DFT results

According to HSE06@PBE, tetragonal TlNaCl2 [P4/mmm] has a calculated Eg of 3.64 eV.
As measured, MnSe (NaCl type, Fm-3m) has a band gap of 2.5 eV. According to PBE0, MnSe [R-3m] has a calculated Eg of 3.21 eV.